Crystal & Symmetry & Case & Method & Remark & Electron affinity [eV] \\
\hline
triclinic Bi3Sb3S4Te5 & P1 & sheet, 1L & r²SCAN+D3(BJ) & doubtful & 4.20 \\
monoclinic SrLaAgSe3(100) surface & P21/m & d_slab = 22.9 Å & DFT-r2SCAN & - & 3.81 \\
ThOHCl & R-3m & sheet, 2 layers & DFT-r2SCAN & - & 3.81 \\
monoclinic ScSb3Se4Te2 & Cm & sheet, 1L & DFT-r2SCAN & doubtful & 4.72 \\
monoclinic Rb2Cd2SSe2(110) surface & C2/m & d_slab = 8.1 Å & r²SCAN+D3(BJ)-ATM & - & 2.11 \\
tetragonal ordered MgSn0.5Si0.5As2(100) surface & I-4 & d_slab = 9.0 Å & DFT-PBEsol & - & 3.89 \\
SbAsO3 & - & neutral As_Sb defect in a sheet, 30-atom supercell & MGGAC & doubtful & 1.74 \\
cubic KAt(001) surface & Fm-3m & d_slab = 14.4 Å & r²SCAN+D3(BJ)-ATM & - & 1.87 \\